First-principles data

DFT (r2SCAN) run on B2 CoAl [Pm-3m], at 6 GPa finished: volume = 11 Å^3/atom
DFT (r2SCAN) run on β-quartz silicon(IV) oxide, uniaxial strain ∥ [0001]: +1% finished: cell length a = 5.041 angstrom, length of lattice vector c = 5.600 angstrom, ρ_calc = 2.429 g/cm^3, average nearest-neighbor distance = 1.610 angstrom, shortest Si–neighbor distance in the first coordination shell = 1.610 angstrom, distance from Si to its farthest first-shell neighbor = 1.610 angstrom; vs experiment: unstrained SiO2 (β-quartz, P6222): a = 4.999, c = 5.459 Å, density = 2533 kg/m³ (high-temperature phase)
DFT (r2SCAN) run on C15 ZrV2 [Fd-3m], +1.2% biaxial strain in the (001) plane finished: calculated electronic band gap = 0.0 eV; vs experiment: unstrained ZrV2 (Fd-3m): band gap = 0 eV (a metal, no gap)
GLLB-SC run on HfSnO₂S [P4/mmm, #123], pressurized to 2 GPa finished: m_e* = 0.16 m_e